* ZnSb2F8 (space group C2/m), electrons: HSE06 + spin-orbit coupling (S²σ/τ)_max at room temperature 20 ×10¹⁰ W/(m K² s), (S²σ/τ)_max at T = 600 K 43 ×10¹⁰ W/(m K² s), (S²σ/τ)_max at T = 900 K 55 ×10¹⁰ W/(m K² s)